{"compound": "monolayer of WS2", "system": "one impact of a neutral 25 eV Ar atom, incident along the normal, on a line that passes 1.08 Å from S at the top and 1.12 Å from W 1.6 Å below the top, slab at 0 K", "method": "r²SCAN molecular dynamics", "remark": "one trajectory, not a mean", "maximum depth d_max of Ar below the topmost host atom (negative above it) [Å]": -0.21, "minimum projectile–S distance along the trajectory [Å]": 1.76, "minimum projectile–W distance along the trajectory [Å]": 2.21, "energy of the most energetic S recoil in the target [eV]": 4.49, "energy of the most energetic W recoil in the target [eV]": 3.40}
{"compound": "fluorinated m-HfO₂(-111) holding 18.3 F/nm², after 4.6/nm² exchanges of O for 2 F", "system": "one impact of a neutral 50 eV Ar atom, θ = 0°, impact point 0.1 Å from the uppermost Hf atom, impact parameters 1.35 Å and 1.67 Å to two F atoms at +1.2 Å and +1.0 Å relative to the top, T_s = 0 K", "method": "r²SCAN molecular dynamics", "remark": "one trajectory, not a mean", "maximum depth d_max of Ar below the topmost host atom (negative above it) [Å]": -1.37, "minimum projectile–F distance along the trajectory [Å]": 1.69, "minimum projectile–Hf distance along the trajectory [Å]": 1.44, "energy of the most energetic O recoil in the target [eV]": 0.51, "energy of the most energetic Hf recoil in the target [eV]": 17.19, "energy of the most energetic F recoil in the target [eV]": 6.82}